cubic V2MoFe (110) surface (Fm-3m, No. 225), t_film = 8.3 Å / mTASK / density of states within about 0.2 eV of the Fermi level: 0.738 states/eV per atom
tetragonal Pd5Au2Sb (100) surface (I4/mmm, No. 139), t_film = 8.2 Å / r2SCAN meta-GGA (remark: doubtful) / density of states within about 0.2 eV of the Fermi level: 0.536 states/eV per atom
Ti2Pd2In, (100) film, about 11 Å thick (on the ordered crystal's own axes), with Pt for the outermost Pd / vdW-DF-cx (remark: doubtful: the cells may be in different spin or electronic states, so their differences needn't come from the stated change) / density of states within about 0.2 eV of the Fermi level: 1.126 states/eV per atom
orthorhombic Zr5CN4 (010) surface (Immm, No. 71), t_film = 4.6 Å / r2SCAN meta-GGA (remark: doubtful) / density of states within about 0.2 eV of the Fermi level: 0.535 states/eV per atom